Simulation summary

* layered perovskite Rb2MgF4: r²SCAN+rVV10 compression modulus 52 GPa
* Lu2Se3 (space group Pnma): DFT-r2SCAN compression modulus 74 GPa
* Lu3AlN (space group Pm-3m, #221): DFT-r2SCAN compression modulus 106 GPa
* AgBiSe2 (space group P3m1, #156): r²SCAN+rVV10 compression modulus 58 GPa
* Ti3Al5Ge2 (space group I4/mmm, #139): DFT-r2SCAN compression modulus 115 GPa
* KCuO2 (space group Cmcm), no spin: DFT-r2SCAN compression modulus 41 GPa
* FeBe4Si (space group F-43m, #216): DFT-r2SCAN compression modulus 186 GPa
* TmAu (space group Cmcm, #63): DFT-PBE compression modulus 88 GPa
* Ba2GeSe4 (space group P2_1/m, #11): DFT-r2SCAN compression modulus 28 GPa
* ordered MgIn2.5Ga0.5 (space group P4/mmm, #123): DFT-PBE compression modulus 38 GPa
* Na2(OH)I (space group P21/m): DFT-PBE compression modulus 11 GPa
* AmIn (space group P4/mmm, #123): DFT-r2SCAN compression modulus 41 GPa